{"compound": "monoclinic thorium tin carbide (Th₂SnC₂)", "space_group": "No. 15", "method": "DFT (r2SCAN)", "density [g/cm^3]": 9.11, "cohesive energy E_c [eV/atom]": 6.57, "DOS at the Fermi level [per eV per atom]": 0.357}
{"compound": "Ti3VO8", "space_group": "C222", "method": "r²SCAN+U", "ΔE_f [eV/atom]": -2.98}
{"compound": "orthorhombic zirconium titanium nitride (Zr₂TiN)", "space_group": "No. 71", "system": "double counting: fixed, bands: r2scan, kelvin: 600", "method": "r²SCAN+DMFT at 600 K with a fixed double counting, paramagnetic", "gap in the paramagnetic DMFT spectral function [eV]": 0.0, "mass renormalisation factor within DMFT": 1.06}
{"compound": "chalcopyrite ZnSnP₂", "method": "AFQMC on cohesion (against r²SCAN)", "cohesive energy correction ΔE_coh from AFQMC [eV/atom]": 0.07}
{"compound": "monoclinic tin sulfide (Sn₃S₄)", "space_group": "No. 12", "method": "r²SCAN+rVV10", "volume per atom [Å³/atom]": 24.2}
{"compound": "tetragonal intermetallic Tm₂In₃", "space_group": "No. 83", "method": "r²SCAN, Reuss's bound at 300 K", "B_R (300 K, r2SCAN) [GPa]": 58.7}
{"compound": "cubic intermetallic Au₂ZrAl", "space_group": "No. 225", "method": "DFT (r2SCAN)", "net magnetization [μB/atom]": 0.00}
{"compound": "monoclinic Zn₃(BO₃)₂", "method": "an optimally tuned hybrid (PBE-based)", "short-range HFX fraction α_SR (tuned) [%]": 33.4, "spread of the Wannier function used for tuning [Å²]": 0.86}